GeSiCSn (No. 25) | r²SCAN | density of states within about 0.2 eV of the Fermi energy: 0.265 states/eV per atom | ⟨v<sub>F</sub>⟩: 8.555 10⁵ m/s
LaAu (No. 63), (001) biaxial strain, ε<sub>∥</sub> = +1%, ε<sub>⊥</sub> = 0 | r²SCAN | density of states within about 0.2 eV of the Fermi energy: 0.707 states/eV per atom | ⟨v<sub>F</sub>⟩: 4.641 10⁵ m/s | E(ε) − E(0): 2.542 meV per atom | half-trace of the in-plane stress tensor (compression negative): 1.396 GPa
FeCoPd (P3m1) | GGA-PBEsol | density of states within about 0.2 eV of the Fermi energy: 1.194 states/eV per atom | ⟨v<sub>F</sub>⟩: 2.408 10⁵ m/s | spin polarization near the Fermi level: -71.11 % | max. atomic spin moment m<sub>s</sub>: 2.690 Bohr magnetons
hcp La | r2SCAN+D3(BJ) | density of states within about 0.2 eV of the Fermi energy: 1.810 states/eV per atom | ⟨v<sub>F</sub>⟩: 3.694 10⁵ m/s
Hf2Mo2C3 (R3m), +3% biaxial strain in the (11-20) plane | GGA-PBE | density of states within about 0.2 eV of the Fermi energy: 0.616 states/eV per atom | E(ε) − E(0): 27.86 meV per atom | half-trace of the in-plane stress tensor (compression negative): 11.29 GPa
Ag<sub>2</sub>PbGeS<sub>4</sub> (No. 12), using the Na<sub>2</sub>PbGeS<sub>4</sub> cell parameters | GGA-PBE | density of states within about 0.2 eV of the Fermi energy: 0.382 states/eV per atom
Pt<sub>2</sub>CdZn (No. 123) | LDA | density of states within about 0.2 eV of the Fermi energy: 0.227 states/eV per atom | ⟨v<sub>F</sub>⟩: 10.62 10⁵ m/s
Ti<sub>2</sub>CSi (No. 59), at 3 GPa | TPSS | density of states within about 0.2 eV of the Fermi energy: 0.360 states/eV per atom
IrCu<sub>2</sub>NiAl<sub>4</sub> (No. 25) | GGA-PBE | density of states within about 0.2 eV of the Fermi energy: 0.312 states/eV per atom
ReFe3N (Pm-3m) | rSCAN | density of states within about 0.2 eV of the Fermi energy: 0.790 states/eV per atom | spin polarization near the Fermi level: -35.74 % | max. atomic spin moment m<sub>s</sub>: 2.164 Bohr magnetons
TaSnTe<sub>4</sub>, atomically thin sheet | RPBE+SOC (remark: doubtful) | density of states within about 0.2 eV of the Fermi energy: 0.286 states/eV per atom
SbGaSe<sub>2</sub>Te (No. 8) | optB88-vdW | density of states within about 0.2 eV of the Fermi energy: 0.145 states/eV per atom
R8 Ge | AM05 | density of states within about 0.2 eV of the Fermi energy: 0.123 states/eV per atom
La<sub>3</sub>Sc (No. 44), +2.4% [010] uniaxial strain, lateral dimensions fixed | GGA-PBEsol (remark: doubtful: the average over energy may be far from the value at the Fermi level itself, and can even change the other way) | density of states within about 0.2 eV of the Fermi energy: 1.722 states/eV per atom
V3Ga (Pm-3n), on the lattice of Nb3Ga | GGA-PBE | density of states within about 0.2 eV of the Fermi energy: 1.568 states/eV per atom
Ta<sub>2</sub>W<sub>2</sub>CN (No. 10), uniaxial strain ∥ [100]: +0.75% | GGA-PBEsol | density of states within about 0.2 eV of the Fermi energy: 0.443 states/eV per atom | E(ε) − E(0): 0.656 meV per atom | uniaxial stress (+ tensile, − compressive): 2.173 GPa
Si<sub>5</sub>C<sub>3</sub>Ge<sub>2</sub> (No. 44), +3% biaxial strain parallel to (001) | r²SCAN | density of states within about 0.2 eV of the Fermi energy: 0.066 states/eV per atom | half-trace of the in-plane stress tensor (compression negative): 6.467 GPa
SnGeCSe (R3m) | rSCAN | density of states within about 0.2 eV of the Fermi energy: 0.409 states/eV per atom | ⟨v<sub>F</sub>⟩: 6.997 10⁵ m/s
VSi (No. 65) | r²SCAN | density of states within about 0.2 eV of the Fermi energy: 0.641 states/eV per atom | ⟨v<sub>F</sub>⟩: 4.952 10⁵ m/s
rock-salt SiC (No. 225) | GGA-PBE | density of states within about 0.2 eV of the Fermi energy: 0.145 states/eV per atom
NbNiSi4 (F222), at 4 GPa | GGA-PBE | density of states within about 0.2 eV of the Fermi energy: 0.689 states/eV per atom
Zn2PbSn (Pm), -2% biaxial strain in the (001) plane | LAK | density of states within about 0.2 eV of the Fermi energy: 0.376 states/eV per atom | ⟨v<sub>F</sub>⟩: 11.63 10⁵ m/s
ZrMoRu<sub>2</sub>N<sub>2</sub> (No. 99), at 4 GPa | LDA | density of states within about 0.2 eV of the Fermi energy: 0.765 states/eV per atom
Pt<sub>2</sub>CuAl<sub>2</sub> (No. 156), using the Ni<sub>2</sub>CuAl<sub>2</sub> cell parameters | GGA-PBE | density of states within about 0.2 eV of the Fermi energy: 0.393 states/eV per atom
C15 TaV<sub>2</sub>, uniaxial strain ∥ [111]: -0.8% | GGA-PBEsol | density of states within about 0.2 eV of the Fermi energy: 1.285 states/eV per atom | E(ε) − E(0): 0.216 meV per atom | uniaxial stress (+ tensile, − compressive): -0.785 GPa
IrNi<sub>3</sub>GeSi<sub>3</sub> (No. 6) | GGA-PBE | density of states within about 0.2 eV of the Fermi energy: 0.277 states/eV per atom
GeIn<sub>2</sub>Te<sub>4</sub> (No. 160) | rev-vdW-DF2 | density of states within about 0.2 eV of the Fermi energy: 0.258 states/eV per atom
Mn<sub>2</sub>NiZn (No. 123) | GGA-PBEsol | density of states within about 0.2 eV of the Fermi energy: 0.675 states/eV per atom | ⟨v<sub>F</sub>⟩: 3.132 10⁵ m/s | spin polarization near the Fermi level: -48.10 % | max. atomic spin moment m<sub>s</sub>: 3.171 Bohr magnetons
HfTa<sub>4</sub>C<sub>5</sub> (No. 12), uniaxial strain ∥ [010]: -1.6% | GGA-PBE | density of states within about 0.2 eV of the Fermi energy: 0.269 states/eV per atom
Ru<sub>2</sub>Pt (No. 155) | optB86b-vdW | density of states within about 0.2 eV of the Fermi energy: 1.073 states/eV per atom
AlWMo<sub>2</sub> (No. 10), +0.8% biaxial strain parallel to (100) | GGA-PBEsol | density of states within about 0.2 eV of the Fermi energy: 0.694 states/eV per atom | ⟨v<sub>F</sub>⟩: 4.102 10⁵ m/s | E(ε) − E(0): 2.413 meV per atom | half-trace of the in-plane stress tensor (compression negative): 3.427 GPa
Ag<sub>2</sub>Ni<sub>3</sub>Sn<sub>2</sub> (No. 12), -1.2% biaxial strain parallel to (001) | GGA-PBEsol | density of states within about 0.2 eV of the Fermi energy: 0.599 states/eV per atom | E(ε) − E(0): 1.712 meV per atom | half-trace of the in-plane stress tensor (compression negative): -1.229 GPa